Computed values

Q: What does r²SCAN on r²SCAN+rVV10 geometries give for a surface Hf atom (bonded to 6 O, and to O of the adsorbate; 1.8 Å below the adsorbate-free surface's top heavy atom) beside intact adsorbed BuOH on hydroxylated m-HfO2(-111) with terminal and bridging OH coverages of 2.3 and 2.3 nm⁻² (areal coverage of 0.76 per square nanometer)?
A: The Q_Bader of Hf (ground state) is 2.67 e and the Bader atomic charge q(Hf) in the core-hole final state, hole charge counted is 2.82 e.